First-principles data

We ran HSE06 on an Al atom (bonded to 5 O at 1.82 to 2.01 Å; 1.7 Å from the defect's centre; 1.9 Å into the amorphous Al2O3 from the interface at the C face (000-1) of 4H-SiC) at an O vacancy (charge +2; 2.1 Å into the amorphous Al2O3 from the interface at the C face (000-1) of 4H-SiC) in a stack of Al2O3-covered 4H-SiC(0001) (remark: one small model of the interface; includes a wider rearrangement of the stack) and found that its Al IAO charge (ground state) is 1.28 e.

When HfO2 [Pca21] (polar orthorhombic structure, axes b < c < a, in tension along [100], other stresses relaxed) is calculated with r2SCAN, the separation of the hafnium–oxygen neighbours most extended by the load at 0% applied tensile strain is 2.235 angstrom, the separation of the hafnium–oxygen neighbours most extended by the load at 1% applied tensile strain is 2.258 angstrom, the separation of the hafnium–oxygen neighbours most extended by the load at 2.5% applied tensile strain is 2.301 angstrom, the separation of the hafnium–oxygen neighbours most extended by the load at 3.8% applied tensile strain is 2.357 angstrom, the separation of the hafnium–oxygen neighbours most extended by the load at 4.4% applied tensile strain is 2.395 angstrom and the separation of the hafnium–oxygen neighbours most extended by the load at 5% applied tensile strain is 2.455 angstrom.

When an O atom (bonded to 2 In and 2 Zn; 2.54 Å from the defect) at an O vacancy holding one H (charge -1; as H on metal; the missing O was bonded to 1 In and 2 Zn; nearest metals Zn at 1.7 Å, In at 1.9 Å, Zn at 2.0 Å, Zn at 3.1 Å and Zn at 3.4 Å) in amorphous In-Zn mixed oxide with a molar In-to-Zn ratio of 1:1 is calculated with HSE06 on r2SCAN geometries (remark: such values missed their lab check; a learned potential made the glass; it may ionize in a larger cell; metals trap two of the electrons, and in HSE06 such forms are almost never as stable as charge +1), the ¹⁷O quadrupolar coupling constant C_Q is -1.07 MHz.

We ran ωB97M-V/C-PCM//B3LYP-D4 on the oxidative attack of H2O2 on the Si–Si bond of SiH2(SiH3)–SiH3 (a cluster representing silicon) in water (6 further explicit waters, etchant at 1 mol/L, multistep oxidation) (remark: this method missed its lab check) and found that its activation free energy at 25 °C (largest rise from the reactants or any earlier minimum) is 133.5 kJ mol⁻¹ and its log10 of the pseudo-first-order Eyring rate constant per bond in s⁻¹ at 25 °C and 1 mol/L etchant is -10.6.

When Al-doped polar orthorhombic Hf0.25Zr0.75O2 (Pca2₁) with Al on 6.25% of cation sites and charge-compensating vacancies on 1.56% of O sites (stress-free, one quasi-random Zr23Hf7Al2O63 cell, uniform polarization reversal with oxygen crossing the cation planes, through Pbcm) is calculated with r2SCAN+rVV10, the average volume per cation in the transition-state structure is 32.58 Å3 and the calculated band-gap energy (at the transition state) is 3.8 eV.

When Si-terminated NbSi2(10-12) with S at the transition state for inward diffusion (1.0 S atoms/nm², between its most stable site on the surface and that up to 2.15 Å deep) is calculated with rev-vdW-DF2 (remark: the saddle leads to a state with a displaced host atom), the maximum host-atom displacement Δr_max is 1.37 angstrom and the host-lattice strain energy is 4.55 eV.

We ran r2SCAN+rVV10 on the etch step (*O)SiF3 + ClF3(g) → *OClF2 + SiF4(g) (ClF3 breaking the last Si-O back bond; once the site has reacted with 1 HF) on (0001) face of alpha-quartz SiO2 bearing 9.7 fluorine atoms per square nanometer (1.44 nm² cell) (remark: the saddle covers only a later part of the step) and found that its ZPE(TS) − ZPE(adsorbed reactant) is 0.01 eV and its zero-point energy correction to the TS energy with respect to the isolated reactants is 0.03 eV.

We ran PBEsol on r2SCAN geometries on the Os_Zr defect in ZrC (zirconium carbide) [Fm-3m] (remark: not checked against measurements) and found that its solution energy of Os relative to bulk Os and bulk Zr is 4.20 eV.

When Si-terminated PtSi(011) with subsurface interstitial O (axes b < a < c, 1.3 O atoms/nm², most stable site up to 2.37 Å deep) is calculated with rev-vdW-DF2 (remark: metastable, as a structure with a displaced host atom lies lower), the height of O relative to the top atomic plane of the clean surface is -2.64 angstrom, the O–Si NN distance is 1.71 angstrom and the O Bader charge is -1.52 e.

We ran optB88-vdW//rev-vdW-DF2 on the reaction Cu(acac)2(g) + Al(CH3)3(g) + 5/2 H2(g) → CuAl(s) + 2 CH3C(O)CHCCH2(g) + 3 CH4(g) + 2 H2O(g) (acac: acetylacetonate) (remark: this method missed its lab check, putting depositions too far uphill) and found that its ΔE_elec of reaction is 0.51 eV, its reaction free energy ΔG(T = 200 °C, pi = 1 bar for each gas) is -1.21 eV, its reaction free energy ΔG(T = 300 °C, pi = 1 bar for each gas) is -1.60 eV and its reaction free energy ΔG(T = 400 °C, pi = 1 bar for each gas) is -1.98 eV.

When the (B_Mg–Ti_Mg) defect complex in MgO (magnesium oxide) [Fm-3m] (charge -1, spin 1, about Cs symmetry, nucleus: Ti with 6 O at 2.08 to 2.28 Å and 1 B at 2.17 Å, part of the defect and with the most spin) is calculated with DD-PBE0 on HSE06 geometries (remark: not checked against measurements), the CQ(⁴⁷Ti) is -37.0 MHz.

When the Ag_Al defect in ordered In0.5Al0.5P [P-4m2] is calculated with r2SCAN, the d_min(Ag–P), q = -1 is 2.47 angstrom, the off-center distance of the Ag dopant, charge state -1 is 0.06 angstrom, the d_min(Ag–P), q = -2 is 2.48 angstrom and the off-center distance of the Ag dopant, charge state -2 is 0.02 angstrom.

We ran r2SCAN on Ga_i in amorphous LaAlO3 (charge +1, Fermi level at mid-gap, mean over cells' lowest sites) (remark: not checked against measurements; a learned potential made the glass) and found that its insertion energy relative to bulk Ga is 0.59 eV and its solution energy relative to an isolated Ga atom is -2.24 eV.

When the Au_Al defect in wurtzite aluminum nitride (charge -1, spin 1/2, about C3v symmetry, nucleus: N with 3 Al at 1.81 to 1.84 Å and 1 Au at 2.20 Å, 2.2 Å from the atom with the most spin, mean of 3 alike) is calculated with PBEsol on HSE06 geometries, the ¹⁴N isotropic hyperfine coupling constant is 1.68 MHz, the axial part b of the ¹⁴N hyperfine interaction (A∥ = a_iso + 2b) is 3.18 MHz, the ¹⁴N nuclear quadrupole coupling constant is 1.66 MHz and the spin density integrated over the atom's Voronoi cell is 0.063 electrons.

We ran r2SCAN+rVV10 on a single Cr atom adsorbed on monolayer 1T-SnS2 and found that its shortest distance to an S atom at the most stable adsorption site is 2.32 angstrom, its perpendicular height over the clean surface's highest atom, in the most favorable site is 0.34 angstrom, its Bader charge at the most stable site is 1.05 e and its magnitude of the adatom's Hirshfeld magnetic moment (spin only) at the lowest-energy site is 3.47 Bohr magnetons.

We ran B3LYP-D4/C-PCM on the third transition state in the aqueous cleavage of the Sn-O bond of SnF3-OSi(OH)3 (a cluster model of a silicate of Sn) by H3PO4 (3 further explicit waters, etchant at 1 mol/L, a path on which the metal first binds the new group; at this point: Sn-O breaks) and found that its Sn–O distance to the leaving group is 2.698 angstrom and its imaginary-mode frequency νi (magnitude) is 48 cm-1.

We ran BEEF-vdW on rev-vdW-DF2 geometries on an ordered monolayer of the alkyne C10H18 (Ge-H* + R-C≡CH → Ge-CH=CHR*, R = octyl) on H–Ge(111) (one H on each surface Ge) (4.81 molecules per nm², 2 per cell) (remark: not checked against measurements) and found that its SAM formation energy per molecule vs the unfunctionalized surface and gas-phase precursor (negative if exothermic) is -2.26 eV.

When an unsupported 1.13-nm-thick nanosheet with (112) faces, made of NbAs (niobium arsenide) [I41md] (10 atomic layers, unlike faces with the top one Nb-terminated, with 3.2 F atoms/nm² adsorbed in an ordered layer on the top face, 300 K, current along [11-1]) is calculated with r2SCAN (remark: not checked against measurements; magnetic here, unlike the bulk, perhaps spuriously; functionals differ widely on its moments; very sensitive to the Fermi level), the Sharvin conductance per width GSh/W at a Fermi-level offset of -0.2 eV is 1.69 G₀/nm, the Sharvin conductance per width GSh/W at a Fermi-level offset of -0.1 eV is 0.776 G₀/nm, the Sharvin conductance per width GSh/W at a Fermi-level offset of +0.1 eV is 1.51 G₀/nm and the Sharvin conductance per width GSh/W at a Fermi-level offset of +0.2 eV is 2.58 G₀/nm.

We ran r2SCAN on Zn on Si's site next to Zn on Si's site in diamond cubic Si [Fd-3m] (net spin 1 μB at charge -1 and 0 μB at charge -2) (remark: depends on the cell's size; such values missed their lab check) and found that its Franck–Condon shift dFC in charge state -1, from the geometry of charge state -2 is 0.02 eV, its Huang-Rhys parameter for charge state -1, from the relaxed geometry of charge state -2 is 0.90, its effective harmonic phonon energy of the q = -1 potential energy curve in the -1/-2 configuration coordinate diagram is 25 meV, its Franck–Condon shift dFC in charge state -2, from the geometry of charge state -1 is 0.03 eV, its Huang-Rhys parameter for charge state -2, from the relaxed geometry of charge state -1 is 0.97 and its effective harmonic phonon energy of the q = -2 potential energy curve in the -1/-2 configuration coordinate diagram is 26 meV.

We ran r2SCAN on a Zn atom (bonded to 5 O; to 4 O without the defect; 3.95 Å from the defect) at an O vacancy holding two H (charge 0; as two H on metals; the missing O was bonded to 1 In and 3 Zn; nearest metals In at 2.0 Å, Zn at 2.1 Å, Zn at 2.1 Å, Zn at 2.3 Å and In at 3.3 Å) in amorphous In-Zn mixed oxide with a molar In-to-Zn ratio of 1:3 (remark: such values missed their lab check; a learned potential made the glass) and found that its ⁶⁷Zn quadrupolar coupling constant C_Q is -21.7 MHz and its quadrupolar asymmetry is 0.74.

When the (Mg_Zr–N_O) defect complex in monoclinic zirconia (charge 0, at a 3-fold site of O, C1 symmetry, atom: the defect's N, with 1 O, 2 Zr and 1 Mg as neighbours) is calculated with r2SCAN, the single-atom spring constant k_max along the stiffest direction with all other atoms clamped is 32.9 eV/Å², the self-force constant along the middle principal axis with the rest of the lattice frozen is 15.1 eV/Å² and the smallest eigenvalue of the on-site force-constant matrix with all other atoms held fixed is 7.30 eV/Å².

We ran r2SCAN+rVV10 on (111)-oriented polar orthorhombic ZrO2 (space group Pca2_1) between short-circuited (0001)-oriented ruthenium electrodes (6 cation planes thick, hcp Ru strained to fit the film, abrupt single-domain model, polarization counted from cubic fluorite, with 1 O added for each outermost cation at its top interface, polarized toward the top interface, at the interface that the polarization points toward) (remark: not checked against measurements) and found that its height of the first electrode layer above the film's outermost cations is 3.41 angstrom, its buckling of the first electrode layer is 0.24 angstrom, its Bader charge per unit area of the electrode half nearer the interface is 6.76 e/nm², its average Bader charge of the film's outermost O atoms is -1.14 e and its max. height of film O above the film's terminating cation layer is 2.20 angstrom.

When a zero-bias junction of FE Hf0.5Zr0.5O2(001) (Pca2_1) with O-terminated IrO2(100) on both sides (8 cation planes thick, ordered alloy, rutile IrO2 strained to fit the film, abrupt single-domain model, polarization counted from cubic fluorite, with 1 O removed for each outermost cation at its top interface, polarized away from the top interface, planes counted from the interface that the polarization points away from) is calculated with r2SCAN+rVV10 (remark: not checked against measurements; an electrode reconstructed), the polar cation–anion off-centring along the film normal in cation layer 2 is 0.24 angstrom, the polar cation–anion off-centring along the film normal in cation layer 3 is 0.25 angstrom, the polar cation–anion off-centring along the film normal in cation layer 4 is 0.25 angstrom, the polar cation–anion off-centring along the film normal in cation layer 5 is 0.25 angstrom, the polar cation–anion off-centring along the film normal in cation layer 6 is 0.24 angstrom and the polar cation–anion off-centring along the film normal in cation layer 7 is 0.23 angstrom.

We ran DD-RSH-CAM on the Re_Hf defect in ordered Hf0.5Zr0.5O2 [P-1] (an ordered alloy) and found that its FWHM at 300 K of the luminescence from hole capture by a centre of charge 0 is 0.77 eV.

We ran PBEsol on the solute element Sb at the (111)-oriented free surface of Cu (copper) [Fm-3m] (unreconstructed, with the B step (close-packed, with a triangular microfacet), on the vicinal (332) surface with terraces 11.7 Å wide, one Sb per 7.6 Å of step, relative to Sb in place of a top-layer Cu atom in the terrace's middle) (remark: not checked against measurements; sensitive to the k-mesh) and found that its site energy for substitution of a step-edge Cu atom is -0.42 eV, its site energy E_site of an impurity substituting for an outermost-layer Cu atom at the bottom of the step is 1.01 eV, its E_site (solute adatom attached to the step, μ_Cu = E_bulk per atom) is -0.12 eV and its energy of the terrace adatom site, with the extra Cu atom at its bulk chemical potential is 0.62 eV.

When a Si atom (in a molecule with no bond to the surface; bonded to O and 3 C) of intact adsorbed SiMe3(OEt) on surface-hydroxylated (0001) α-Al2O3 (areal density of bridging OH = 15.3 nm⁻²) (coverage 0.73 per nm²) is calculated with HSE06 ΔSCF on r2SCAN+rVV10 geometries (remark: not checked against measurements), the core-level Si 2p3/2 binding-energy shift (relative to Si bonded to O and 3 C in gaseous SiMe3(OEt)) is -0.53 eV.

We ran LAK on r2SCAN geometries on an In atom (bonded to 4 O; to 5 O without the defect; 3.29 Å from the defect) at an O vacancy (charge +2; the missing O was bonded to 2 In and 1 Zn; nearest metals Zn at 2.3 Å, In at 2.5 Å, In at 2.9 Å, Zn at 3.2 Å and In at 3.2 Å) in amorphous In-Zn oxide (In:Zn = 5:1) (remark: such values missed their lab check, which had only other elements; a learned potential made the glass) and found that its QCC C_Q for In-115 is -212 MHz.

We ran r2SCAN+rVV10 on the etch step *ZnF2 + HF(g) → *ZnF2-F + H (on 1 O), where F is shared with Zn and Zn (HF splitting its H-F bond) on fluorinated wurtzite ZnO(0001), with 5.6 bridging F per nm² (1.08 nm² cell) (remark: the polar slab has an unscreened field) and found that its vacuum-referenced highest occupied eigenvalue of the slab prior to the step is -6.81 eV, its LUMO level of the slab before the etch step (E_vac = 0) is -5.22 eV, its E_HOMO − E_vac of the slab (after the step, any gaseous product desorbed) is -6.92 eV and its lowest unoccupied energy level of the slab relative to vacuum after the reaction step and removal of any gaseous product is -5.30 eV.

We ran r2SCAN on an O atom (bonded to 3 Ga; 2.86 Å from the defect) at an O vacancy (charge +2; the missing O was bonded to 2 Ga; nearest metals Ga at 2.2 Å, Ga at 2.7 Å, Ga at 2.9 Å, In at 3.4 Å and In at 3.5 Å) in amorphous In-Ga mixed oxide with a molar In-to-Ga ratio of 1:2 (remark: not checked against measurements; a learned potential made the glass; without the cell's charged background, about 0.2 eV higher per unit of positive charge; with the core hole its sign may differ) and found that its initial-state oxygen 1s core-electron binding energy minus its mean value in the film without defects is 0.58 eV and its initial-state O 1s core-level binding energy shift relative to the same atom in the defect-free structure is 0.43 eV.

We ran B3LYP-D4/C-PCM on the transition state in the aqueous cleavage of the Si-Ge bond of Si(GeH3)(OH)2-GeH3 (a cluster model of SiGe) by HF (no further explicit waters, etchant at 1 mol/L, direct path with no adduct; at this point: Si-F forms, Si-Ge breaks and H transfer) and found that its Si–Ge distance to the leaving group is 2.722 angstrom, its imaginary-mode frequency νi (magnitude) is 1043 cm-1, its forming Si–F bond distance is 2.408 angstrom and its forming bond–leaving group bond angle is 74 degrees.

When an O atom (bonded to 3 Ga; 2.93 Å from the defect) at an O vacancy (charge +2; the missing O was bonded to 3 Ga; nearest metals Ga at 1.9 Å, Ga at 1.9 Å, Ga at 2.1 Å, Ga at 3.2 Å and Zn at 3.5 Å) in amorphous Ga-Zn oxide (Ga:Zn = 2:1) is calculated with r2SCAN (remark: such values missed their lab check; a learned potential made the glass; includes a lasting rearrangement of the glass), the ¹⁷O quadrupolar coupling constant C_Q is 5.99 MHz and the quadrupolar asymmetry is 0.11.

When the reaction SiH3CH3(g) → SiH2CH3* + H* (dissociative adsorption; SiH2CH3 goes to the Ge atom and H to the Sn atom) at the two atoms of one dimer (bare Ge and bare Sn) on otherwise hydrogen-terminated Ge(001) 2x1 surface (2.56 nm² cell) is calculated with transition-state theory on HSE06-D3(BJ)//r2SCAN+rVV10 with a ωB97M-V cluster correction (remark: r2SCAN+rVV10 missed its lab check on barriers), the lg(r/s⁻¹) per free surface site, gas → TS, 1 Torr, 300 °C is -3.8, the lg(r/s⁻¹) per free surface site, gas → TS, 1 Torr, 400 °C is -2.9, the lg(r/s⁻¹) per free surface site, gas → TS, 1 Torr, 500 °C is -2.3, the base-10 logarithm of the rate constant (s⁻¹) at 300 °C, with the adsorbed state as the initial state is 2.2, the base-10 logarithm of the rate constant (s⁻¹) at 400 °C, with the adsorbed state as the initial state is 3.7 and the base-10 logarithm of the rate constant (s⁻¹) at 500 °C, with the adsorbed state as the initial state is 4.8.